First-principles data

Q: What does PBEsol give for FeNiGe2 (space group Pmc2_1) ((001) biaxial strain, ε = -1.5%)?
A: The near-Fermi-level density of states (DOS, window half-width ≈ 0.2 eV) is 0.748 states/eV per atom, the near-EF spin polarization is -55.31 % and the maximum spin magnetic moment on a single atom is 1.385 μ_B.

Task: estimate the PBEsol result for Hf3Zr3C4 (space group P3m1) (on the lattice of Hf3Ti3C4).
Answer: near-Fermi-level density of states (DOS, window half-width ≈ 0.2 eV) 0.175 states/eV per atom

Task: estimate the r²SCAN result for a sheet of NbMoS4.
Answer: near-Fermi-level density of states (DOS, window half-width ≈ 0.2 eV) 0.430 states/eV per atom

Task: estimate the PBE result for Be (space group P6_3/mmc).
Answer: near-Fermi-level density of states (DOS, window half-width ≈ 0.2 eV) 0.058 states/eV per atom

Q: What does r²SCAN give for Ga4BiAs2Sb (space group Pmm2) (remark: doubtful)?
A: The near-Fermi-level density of states (DOS, window half-width ≈ 0.2 eV) is 0.010 states/eV per atom.

Q: What does WC give for rocksalt LuBi (space group Fm-3m) (uniaxially strained by +1.6% along [111])?
A: The near-Fermi-level density of states (DOS, window half-width ≈ 0.2 eV) is 0.152 states/eV per atom, the mean carrier speed at the Fermi energy is 7.735 10⁵ m/s, the E(ε) − E(0) is 1.561 meV per atom and the tension-positive uniaxial stress is 1.085 GPa.

Q: What does SCAN give for Fe2CoNi (space group P2/m)?
A: The near-Fermi-level density of states (DOS, window half-width ≈ 0.2 eV) is 0.679 states/eV per atom, the mean carrier speed at the Fermi energy is 3.888 10⁵ m/s, the near-EF spin polarization is -60.61 % and the maximum spin magnetic moment on a single atom is 2.769 μ_B.

Q: What does LDA give for ordered Cd0.5Mg0.5Se0.5Te0.5 (space group P4/mmm) (at the lattice parameters of HgMgSeTe)?
A: The near-Fermi-level density of states (DOS, window half-width ≈ 0.2 eV) is 0.158 states/eV per atom and the mean carrier speed at the Fermi energy is 6.002 10⁵ m/s.

Task: estimate the vdW-DF-cx result for MoCo2Ge (space group Fm-3m).
Answer: near-Fermi-level density of states (DOS, window half-width ≈ 0.2 eV) 1.772 states/eV per atom, mean carrier speed at the Fermi energy 1.636 10⁵ m/s, near-EF spin polarization -35.08 % and maximum spin magnetic moment on a single atom 0.730 μ_B

Task: estimate the PBE result for ScNbS4 (space group P-6m2).
Answer: near-Fermi-level density of states (DOS, window half-width ≈ 0.2 eV) 0.615 states/eV per atom

Task: estimate the r²SCAN result for AuBiS2 (space group P3m1).
Answer: near-Fermi-level density of states (DOS, window half-width ≈ 0.2 eV) 0.245 states/eV per atom and mean carrier speed at the Fermi energy 5.253 10⁵ m/s

Q: What does PBE give for B1 HfN?
A: The near-Fermi-level density of states (DOS, window half-width ≈ 0.2 eV) is 0.315 states/eV per atom and the mean carrier speed at the Fermi energy is 10.55 10⁵ m/s.